[CHGNet 0.3.0 (machine-learned potential)] CoPt8 [I4/mmm, #139], (110) surface plane, 17.5 Å thick film: specific surface energy = 1.20 J m-2
[PBEsol] anticotunnite Mg2Si, (001) surface plane, 8.0 Å thick film: specific surface energy = 0.82 J m-2
[r²SCAN] FeNi5B4 [C2/m, #12]: density of states within about 0.4 eV of the Fermi energy = 0.433 states/eV per atom, spin polarization near the Fermi level = -16.45 %, max. atomic spin moment ms = 2.210 Bohr magnetons
[WC] NbRh5In4 [P4/mmm, #123] (remark: doubtful: it includes the strain energy of another functional's geometry): formation energy per atom = -0.38 eV/atom
[r2SCAN+D3(BJ)] 4Hb-TaSe2 [P63/mmc], Cl substituting for Se (site 1 of 2), 1 in 24: lattice parameter along the a axis = 3.464 Å, c-axis length = 25.28 Å, average bond length at the dopant site (3 nearest neighbors) = 2.646 Å, relative variation of the volume per atom = 0.240 %
[r2SCAN+SOC] Sc5Ga2Te [Fmmm, #69], Vac_Sc^{0} (12-fold site), 32-atom simulation cell: density of states within about 0.4 eV of the Fermi energy = 1.054 states/eV per atom
[PET-OMat-S (machine-learned potential)] CdZn3S3Se [P3m1, #156], Zn_Cd^{0} (next to 1 S and 3 Se), relative to the pure elements, supercell of 48 atoms: energy of formation = -0.51 eV
[HSE12s] WPd2Ag [P4/mmm, #123], (110) surface plane, 7.9 Å thick film: density of states within about 0.2 eV of the Fermi energy = 0.433 states/eV per atom
[mBJ] Li2CaPbCl6 [R3], neutral Pb-on-Li antisite (site 2 of 2), 30-atom cell: total magnetic moment per cell = 1 Bohr magnetons, max. atomic spin moment ms = 0.460 Bohr magnetons
[PBEsol] Fr2ThI6 [P-3m1, #164], (10-10) surface plane, 21.8 Å thick film: specific surface energy = 0.07 J m-2
[PBEsol] KGeF3, (100) slab, roughly 14 angstroms thick, using the ordered phase's crystallographic axes: EA = 1.79 eV
[r²SCAN] Ti2Te3 [C2/m, #12], (001) surface plane, 17.3 Å thick film (remark: doubtful: the gap is so narrow that the bands may be crossed or inverted): theoretical minimum vertical band gap = 0.104 eV
[r²SCAN] TiCrAs [P-62m, #189], As_Ti^{0}, 27-atom simulation cell (remark: doubtful): density of states within about 0.4 eV of the Fermi energy = 0.580 states/eV per atom, spin polarization near the Fermi level = -7.76 %, total magnetic moment per cell = 7.194 Bohr magnetons, max. atomic spin moment ms = 2.363 Bohr magnetons
[PBEsol] Au2SnBi2 [P21/m]: volume per atom = 26.0 Å³/atom
[r²SCAN] Ga7AlTe4Se4 [P3m1, #156], Se_Ga^{0} (site 6 of 7), 48-atom simulation cell: total magnetic moment per cell = 0.998 Bohr magnetons, max. atomic spin moment ms = 0.164 Bohr magnetons
[N12] Ag5Cu [Cm, #8], (010) surface plane, 8.5 Å thick film: density of states within about 0.2 eV of the Fermi energy = 0.279 states/eV per atom